{"formula": "amorphous InGaZnO4 of low density (4.75 g/cm³)", "case": "O atom (bonded to 1 In and 2 Ga at 1.86 to 2.23 Å), defect-free, quenched sample 5", "xc": "HSE06 on r2SCAN geometries", "remark": "such values missed their lab check; a learned potential made the glass", "NQCC C_Q for ¹⁷O [MHz]": 4.97}